formula & space group & method & remark & result \\
\hline
hexagonal molybdenum ditelluride (0001) deposited on MgTe$_2$O$_5$(010) & - & r2SCAN+rVV10 with HSE06 band edges & - & VBM of MoTe$_2$ relative to MgTe$_2$O$_5$ 1.10 eV; CBM of MoTe$_2$ relative to MgTe$_2$O$_5$ -0.962 eV \\
Ca$_6$N$_3$ClF$_2$ & P$\bar{3}$m1 & a fit to the RPA's screening (on r2SCAN's bands) & - & screening parameter μ 1.34 Å⁻¹ \\
Cu$_3$VS$_4$(110) deposited on rhombohedral lanthanum aluminate (10$\bar{1}$4) & - & r2SCAN+rVV10 with HSE06 band edges & - & VBM of Cu$_3$VS$_4$ relative to LaAlO$_3$ 2.08 eV; CBM of Cu$_3$VS$_4$ relative to LaAlO$_3$ -1.17 eV \\
MoSi2N4 on In2Se3-oct & - & HSE06 with r2SCAN's spin-orbit shift & - & computed energy gap of In$_2$Se$_3$-oct 1.50 eV; computed energy gap of MoSi$_2$N$_4$ 2.40 eV \\
C2/m Nb6C5(110) on Pmn21 Ag3PSe4(010) & - & r2SCAN+rVV10 with HSE06 band edges & this method failed a lab check: a barrier's change between two metals on one substrate & n-type Schottky barrier 0.266 eV; p-type Schottky barrier 1.06 eV \\
HfGe2 on BeTe(001) & - & r2SCAN with HSE06 band edges & this method failed a lab check: a barrier's change between two contacts on one III–V crystal; this method failed a lab check: a barrier's change between two nitrides or other such compounds on Si or Ge & n-type Schottky barrier 1.34 eV; p-type Schottky barrier 1.07 eV \\
titanium ditelluride/1L-GeS junction & - & r2SCAN+rVV10 with HSE06 band edges & this method failed a lab check: a barrier's change between two contacts, against spectra & n-type Schottky barrier 1.78 eV; p-type Schottky barrier 0.622 eV \\
Pnma BaCu2Se2(100) on P4mm BaTiO3(110) & - & r2SCAN+rVV10 & - & interfacial work of separation 1.48 J/m2; minimum interfacial distance 2.53 Å; interfacial dipole energy 0.334 eV \\
AlInAs$_2$(112) [zincblende (110)] deposited on rhombohedral molybdenum disulfide (0001) & - & r2SCAN+rVV10 with HSE06 band edges & - & VBM of AlInAs$_2$ relative to MoS$_2$ 0.290 eV; CBM of AlInAs$_2$ relative to MoS$_2$ 0.277 eV \\
lead selenide (110) deposited on NbRuSb(110) & - & r2SCAN+rVV10 with HSE06 band edges & - & VBM of PbSe relative to NbRuSb -0.320 eV; CBM of PbSe relative to NbRuSb -1.00 eV \\
Pt$_3$Sn(111)/Sr-ended strontium stannate (010) interface & - & r2SCAN+rVV10 & this method failed a lab check: a work of adhesion's change between two substrates & interfacial work of separation 1.16 J/m2; work of adhesion (lesser of the work of separation and twice the metal surface energy) 1.16 J/m2; contact angle θ 109 degrees \\
Mn4FeCo3 & Immm & r2SCAN+rVV10 & - & r2SCAN+rVV10 work of adhesion W$_{ad}$ with Zn(0001) 3.33 J/m2; adhesion-to-cohesion ratio for contact with zinc (0001) at the r²SCAN-rVV10 level 2.795 \\
Fm-3m YSe(100) on P6/mmm BaAg5(10-10) & - & r2SCAN+rVV10 & - & interfacial work of separation 1.14 J/m2; minimum interfacial distance 2.70 Å; contact potential difference -1.48 eV \\
R-3c Al2O3(0001) on P-3m1 CaCd2Sb2(0001) & - & r2SCAN+rVV10 with HSE06 band edges & - & VBM of Al$_2$O$_3$ relative to CaCd$_2$Sb$_2$ -3.61 eV; CBM of Al$_2$O$_3$ relative to CaCd$_2$Sb$_2$ 4.01 eV \\
R-3m RbHoS2(0001) on Cmcm Ta3N5(001) & - & r2SCAN+rVV10 & - & interfacial work of separation 0.256 J/m2; minimum interfacial distance 3.28 Å; interfacial dipole energy -1.69 eV \\
praseodymium aluminate (10$\bar{1}$4) deposited on strontium titanate (110) & - & r2SCAN+rVV10 with HSE06 band edges & 4f levels left out & VBM of PrAlO$_3$ relative to SrTiO$_3$ -0.191 eV; CBM of PrAlO$_3$ relative to SrTiO$_3$ 1.92 eV \\
strontium hafnate (010) deposited on zinc aluminate (100), lattice match 2 & - & r2SCAN+rVV10 with HSE06 band edges & - & VBM of SrHfO$_3$ relative to ZnAl$_2$O$_4$ 1.40 eV; CBM of SrHfO$_3$ relative to ZnAl$_2$O$_4$ 1.10 eV \\
nickel(100) deposited on nickel chloride (0001) & - & r2SCAN+rVV10 & - & minimum interfacial distance 2.29 Å; interfacial dipole energy -0.0533 eV \\
AuIn$_2$(111)/1L-PbI$_2$ junction & - & r2SCAN+rVV10 with HSE06 band edges & this method failed a lab check: a barrier's change between two contacts, against spectra & p-type Schottky barrier 2.61 eV \\
tantalum triselenide (001)/KLaTe$_2$(10$\bar{1}$4) contact & - & r2SCAN+rVV10 with HSE06 band edges & this method failed a lab check: a barrier's change between two metals on one substrate & n-type Schottky barrier 2.02 eV; p-type Schottky barrier -0.0624 eV \\
beryllium(0001) deposited on titanium carbide (100) & - & r2SCAN+rVV10 & - & interfacial work of separation 2.42 J/m2; minimum interfacial distance 1.78 Å; contact potential difference 0.788 eV \\
Cmc21 Y3GaO6(110) on P-3m1 Tm2O2S(01-11) & - & r2SCAN+rVV10 & - & interfacial work of separation 1.21 J/m2; minimum interfacial distance 2.20 Å; interfacial dipole energy -1.44 eV \\
antimony(0001)/quartz-type silica(0001) interface & - & r2SCAN+rVV10 & this method failed a lab check: a work of adhesion's change between two substrates & interfacial work of separation 0.190 J/m2; work of adhesion (lesser of the work of separation and twice the metal surface energy) 0.189 J/m2; contact angle θ 112 degrees \\
nickel monoaluminide (110)/calcium zirconate (001) interface & - & r2SCAN+rVV10 with HSE06 band edges & - & n-type Schottky barrier 1.67 eV \\